DFT results

r2SCAN meta-GGA gives the (1 0 0) surface plane of orthorhombic SnAg2Te2S in Cmc2_1 a surface energy of 0.1 J/m2. HSE06 hybrid DFT gives CaC2O4 in Pmna a theoretical minimum vertical gap between the valence and conduction bands of 4.99 eV. r2SCAN meta-GGA gives Bi12OsO20 in I23 a crystal density of 9.33 g/cm^3, a decomposition energy (negative if stable) of 63 meV per atom and a crystal binding energy relative to isolated atoms of 4.01 eV atom⁻¹. DFT (PBEsol) predicts that cubic Ca-Au-Bi compound CaAuBi in F-43m has a total magnetic moment per atom of 0.0 μ_B/atom. r2SCAN meta-GGA predicts that orthorhombic Be(OH)2 (beryllium hydroxide) in P2_12_12_1 has a splitting between the lowest and next conduction bands at the conduction band minimum of 3.12 eV, a minimum splitting between the top two valence bands near the VBM of 0.00 eV, an effective hole mass mh* along the direction of smallest mass of 3.04 m_0, a hole effective mass in the heaviest direction of 5.58 m_0, a splitting between the spin-up and spin-down valence band maxima of 0.00 eV and a splitting between the top two valence bands at the VBM of 0.05 eV. fully quasi-harmonic phonons in HSE06 (with r²SCAN's k-mesh correction) gives orthorhombic calcium lutetium oxide CaLu2O4 in Pnma a mean linear thermal expansivity at room temperature from fully quasi-harmonic HSE06 phonons of 12.1 ppm/°C. Meep, on r²SCAN+U with the gap of HSE06 predicts that ziesite (copper pyrovanadate) has a wire grid polarizer contrast ratio at 365 nm of 0.1 dB and a transmission of the wire grid at 365 nm of 96 %. r2SCAN meta-GGA predicts that rhombohedral silver technetium fluoride Ag6TcF12 in R-3 has a heat of formation of -1.6 eV atom⁻¹. Boltzmann equation in r²SCAN+rVV10 gives cubic ordered Mg0.25Hg0.75Te in P-43m an average frequency-normalised phonon linewidth at room temperature (Boltzmann transport, r2SCAN) of 10.16 %. r2SCAN meta-GGA predicts that tetragonal Fe-Ir compound Fe5Ir4 in I4/mmm has a V/N of 13 Å3/atom. r²SCAN, harmonic gives tetragonal Li-Zn-In compound Li4Zn3In in P-4m2 a maximum phonon wavenumber at the r2SCAN level of 414 1/cm, an ω_min at cell-doubling q-points (r2SCAN, negative if imaginary) of 54 1/cm, a r2SCAN ratio of the top to the bottom of the first phonon gap (1 if gapless) of 1.5, a one-dimensional root-mean-square displacement of zinc at 0 K from r2SCAN of 0.0503 angstrom, a Zn phonon band center from r2SCAN of 116 1/cm and a r²SCAN average force constant of zinc of 60 N/m. r²SCAN with the gap of G0W0@r²SCAN, with independent particles gives orthorhombic La3SiN4F in Pnma (gap: G0W0, wavelength: 365, pitch: 164, height: 292) a Re(ñ) of the film at 365 nm of 2.71 and a film k at 365 nm of 0.00. HSE06 hybrid DFT gives Sr2Ge3O8 in P63mc a theoretical minimum vertical gap between the valence and conduction bands of 4.13 eV. r2SCAN meta-GGA gives tetragonal magnesium zinc beryllium oxide MgZn2BeO4 in I-42m an orientationally averaged coefficient of linear thermal expansion αL at room temperature from fully quasiharmonic r²SCAN calculations of 5.1 ppm/°C and a degree of cancellation of the positive thermal expansivity contribution by negative-γ phonon modes at room temperature (r2SCAN meta-GGA) of 10 %. r2SCAN meta-GGA predicts that trigonal magnesium niobium oxide Mg3Nb6O11 in P-3m1 has a theoretical Kane energy at the minimum direct band gap of 0.04 eV. r2SCAN meta-GGA predicts that orthorhombic strontium iridium germanide Sr2Ir2Ge in Immm has a root mean square Fermi velocity of 4.68 10⁵ m/s, a plasma frequency for light polarized along a of 5.13 eV, a plasma energy along the b direction of 4.25 eV and a c-axis plasma energy ħω_p of 1.88 eV.